crystal	space group	system	method	result
B5N3PAs	Imm2	-	HSE06	largest P–ligand distance in the first coordination shell 1.879 angstrom
In3AlP2As2	#38	+1.5% [001] uniaxial strain	HSE06	largest P–ligand distance in the first coordination shell 2.597 angstrom; mean transverse strain ε_trans -0.502 %
PS	#15	at 1 GPa	HSE06+D3	largest P–ligand distance in the first coordination shell 2.331 angstrom; ΔV/V -9.741 %
Ba2Zn4Bi3P	C222	-1.5% biaxial strain in the (001) plane	r²SCAN	largest P–ligand distance in the first coordination shell 2.572 angstrom; ε⊥ (normal to the (001) plane) 0.745 %
AlBNP	#26	+3% (001) biaxial strain	r²SCAN	largest P–ligand distance in the first coordination shell 2.080 angstrom; ε⊥ (normal to the (001) plane) -1.813 %
Al4P2AsSb	#38	+0.75% (001) biaxial strain	r²SCAN	largest P–ligand distance in the first coordination shell 2.451 angstrom; ε⊥ (normal to the (001) plane) -0.724 %
ordered AlP0.5Sb0.5	#26	+1.2% [001] uniaxial strain	r²SCAN	largest P–ligand distance in the first coordination shell 2.425 angstrom; mean transverse strain ε_trans -0.221 %
InGaAl3P5 (indium gallium aluminum phosphide)	#44	-	r²SCAN	largest P–ligand distance in the first coordination shell 2.522 angstrom
KNa2POS3	#8	at 0.5 GPa	r²SCAN	largest P–ligand distance in the first coordination shell 1.531 angstrom; ΔV/V -1.996 %
Al3GaP2As2	#38	-1.6% [100] uniaxial strain	r²SCAN	largest P–ligand distance in the first coordination shell 2.387 angstrom; mean transverse strain ε_trans 0.377 %
In2Al3GaAs4P2	Cm	at 3 GPa	HSE06	largest P–ligand distance in the first coordination shell 2.526 angstrom; ΔV/V -3.753 %
Al3PAs2	#44	+3% (001) biaxial strain	r²SCAN	largest P–ligand distance in the first coordination shell 2.419 angstrom; ε⊥ (normal to the (001) plane) -2.986 %
orthorhombic CdP2	-	-1.2% (001) biaxial strain	HSE06	largest P–ligand distance in the first coordination shell 2.203 angstrom; ε⊥ (normal to the (001) plane) 1.143 %
InAl3P3As	#25	at 1.5 GPa	r²SCAN	largest P–ligand distance in the first coordination shell 2.518 angstrom; ΔV/V -1.766 %
InAlPAs	#25	+2% (001) biaxial strain	r²SCAN	largest P–ligand distance in the first coordination shell 2.569 angstrom; ε⊥ (normal to the (001) plane) -2.131 %